First-principles data

triclinic C6NNb2Ti5 (P1)
functional: DFT (r2SCAN)
density of states within about 0.4 eV of the Fermi level: 0.273 states/eV per atom

orthorhombic Ge2Sc (Cmcm), Al_{Ge} center (next to 2 Ge and 6 Sc), 1 in 36
functional: AM05
density of states within about 0.4 eV of the Fermi level: 0.425 states/eV per atom

tetragonal RhScTi (P4/nmm)
functional: DFT (PBEsol)
density of states within about 0.4 eV of the Fermi level: 1.011 states/eV per atom

rhombohedral Ca3O6Ta (R-3), O_{i} (q = 0) center, 40-atom cell
functional: DFT (PBEsol)
density of states within about 0.4 eV of the Fermi level: 0.562 states/eV per atom

tetragonal Ag5Pt3 (P4/mmm)
functional: r²SCAN+SOC
density of states within about 0.4 eV of the Fermi level: 0.660 states/eV per atom

hexagonal NbTe2 (P63/mmc)
functional: LDA (VWN)
density of states within about 0.4 eV of the Fermi level: 0.668 states/eV per atom

orthorhombic GaTi2 (Cmcm), Hf_{Ti} center (next to 6 Ga and 6 Ti), 12.5% Hf
functional: DFT (PBEsol)
density of states within about 0.4 eV of the Fermi level: 0.992 states/eV per atom

hexagonal Al3FeTi2 (P63/mmc), V_{Ti} (q = 0) center, 36-atom cell
functional: SOGGA
remark: doubtful: the result may owe much to the strain of another method's geometry
density of states within about 0.4 eV of the Fermi level: 0.999 states/eV per atom

trigonal Hf4Se5Te5Zr (P3m1), V_{Hf} (q = 0) center (site 2 of 4), 45-atom cell
functional: r²SCAN+D3(BJ)
density of states within about 0.4 eV of the Fermi level: 0.182 states/eV per atom

tetragonal CaMgSn6 (P4/mmm)
functional: hybrid DFT (HSE06)
density of states within about 0.4 eV of the Fermi level: 0.397 states/eV per atom

monoclinic Co2Fe2NiPd3 (P2/m), Pb_{Pd} center (next to 4 Co, 4 Fe and 4 Pd), 1 in 12
functional: DFT (PBEsol)
density of states within about 0.4 eV of the Fermi level: 0.973 states/eV per atom
spin polarisation near the Fermi level: -66.57 %
net spin moment of the cell: 43.04 μB
largest spin moment on one atom: 2.898 μB

tetragonal Ni2SnU2 (P4/mbm), Co_{Ni} center, 25% Co
functional: DFT (PBEsol)
density of states within about 0.4 eV of the Fermi level: 1.903 states/eV per atom
spin polarisation near the Fermi level: 21.62 %
net spin moment of the cell: 2.337 μB
largest spin moment on one atom: 0.544 μB